Calculated properties

When CaZn2SO6 (R-3, No. 148) is calculated with r²SCAN, the V/N is 11.1 Å³ per atom.
When CrFe2ScN (P4/mmm, No. 123) is calculated with r²SCAN, the V/N is 12.1 Å³ per atom.